Computed values

We ran harmonic transition-state theory on rev-vdW-DF2 on the decomposition of surface-bound CHCCCHO to surface-bound CHCCCH and oxygen adatom on Ir(100) (remark: this method missed its lab check on barriers) and found that its log10 of the forward rate constant in s⁻¹ (200 °C) is 2.2, its log10 of the forward rate constant in s⁻¹ (300 °C) is 4.1, its log10 of the forward rate constant in s⁻¹ (400 °C) is 5.4 and its log10 of the backward rate constant in s⁻¹ (300 °C, per site at unit coverages) is -0.1.

We ran harmonic transition-state theory on rev-vdW-DF2 on the reaction Ti(N(CH3)2)2Cl2* → Ti(CH3NCH2)(N(CH3)2)Cl2* + H* on Al-terminated γ-TiAl(110) precovered with 17.5 Al per nm² (simulation cell of 1.37 nm² in the surface plane) (remark: this method missed its lab check on clean surfaces' barriers; the barrier may be too high, as the path starts above the reactants' lowest state; the barrier may be too low, as DFT didn't follow the whole path; may be too fast, as any rise to the separated fragments isn't counted) and found that its log10 of the forward rate constant in s⁻¹ (200 °C) is 6.1, its log10 of the forward rate constant in s⁻¹ (300 °C) is 7.3, its log10 of the forward rate constant in s⁻¹ (400 °C) is 8.2 and its log10 of the reaction probability per collision from the gas (300 °C) is -1.0.

When Ni(acac)2(ads) + O(ads) → Ni(acac)(ads) + CH3C(O)2CHC(CH3)O(ads) on Ni(111) (acac: acetylacetonate) is calculated with harmonic transition-state theory on optB88-vdW//rev-vdW-DF2 (remark: the same calculation in rev-vdW-DF2 missed its lab check on barriers), the log10 of the forward rate constant in s⁻¹ (200 °C, per site at unit coverages) is -3.7, the log10 of the forward rate constant in s⁻¹ (300 °C, per site at unit coverages) is -0.5, the log10 of the forward rate constant in s⁻¹ (400 °C, per site at unit coverages) is 1.7 and the log10 of the backward rate constant in s⁻¹ (300 °C, per site at unit coverages) is 9.5.

When SiH3Cl* → SiH2Cl* + H* on Co/Si-terminated CoSi(100) with 4.3 preadsorbed PF3 per nm² (simulation cell of 1.17 nm² in the surface plane) is calculated with harmonic transition-state theory on r2SCAN+rVV10//rev-vdW-DF2 (remark: the same calculation in rev-vdW-DF2 missed its lab check on clean surfaces' barriers; it may split as it lands; the slab's lower magnetic state isn't used), the log10 of the forward rate constant in s⁻¹ (200 °C) is 12.1, the log10 of the forward rate constant in s⁻¹ (300 °C) is 12.2 and the log10 of the forward rate constant in s⁻¹ (400 °C) is 12.3.

When the surface reaction CH3_ads → CH2_ads + H_ads on Ti5Si3(0001), Si/Ti termination is calculated with harmonic transition-state theory on RPBE//rev-vdW-DF2 (remark: the program warned about an electronic state), the log10 of the forward rate constant in s⁻¹ (200 °C) is 2.9, the log10 of the forward rate constant in s⁻¹ (300 °C) is 4.8, the log10 of the forward rate constant in s⁻¹ (400 °C) is 6.1 and the log10 of the backward rate constant in s⁻¹ (300 °C, per site at unit coverages) is -0.7.

When the reaction MoO2Cl2* → MoO2Cl* + Cl* on Si-terminated Mo3Si(110) precovered with 17.7 Mo per nm² (1.35 nm² cell) is calculated with harmonic transition-state theory on RPBE//rev-vdW-DF2 (remark: an adsorbed state may be short-lived; it may split as it lands; may be too fast, as any rise to the separated fragments isn't counted), the log10 of the forward rate constant in s⁻¹ (200 °C) is 12.6, the log10 of the forward rate constant in s⁻¹ (300 °C) is 12.6 and the log10 of the forward rate constant in s⁻¹ (400 °C) is 12.6.

When the reaction Hf(NH3)Cp2Cl2* → Hf(HCl)(NH2)Cp2Cl* on Hf/N-terminated HfN(100) is calculated with harmonic transition-state theory on optB88-vdW//rev-vdW-DF2 (remark: the same calculation in rev-vdW-DF2 missed its lab check on barriers; the barrier may be far too high, as the path may not begin at the reactant's lowest pose; only an estimate, as no saddle converged), the log10 of the forward rate constant in s⁻¹ (200 °C) is -7.1, the log10 of the forward rate constant in s⁻¹ (300 °C) is -3.5 and the log10 of the forward rate constant in s⁻¹ (400 °C) is -1.0.

When the reaction AlH(CH3)2* → Al(CH3)2* + H* on Al/Ni-terminated NiAl(110) precovered with 5.3 CH3 per nm² (0.94 nm² cell) is calculated with harmonic transition-state theory on rev-vdW-DF2 (remark: this method missed its lab check on clean surfaces' barriers), the log10 of the forward rate constant in s⁻¹ (200 °C) is 10.8, the log10 of the forward rate constant in s⁻¹ (300 °C) is 11.2, the log10 of the forward rate constant in s⁻¹ (400 °C) is 11.5, the log10 of the backward rate constant in s⁻¹ (300 °C, per site at unit coverages) is 10.3 and the log10 of the reaction probability per collision from the gas (300 °C, if the layer doesn't block it) is 0.0.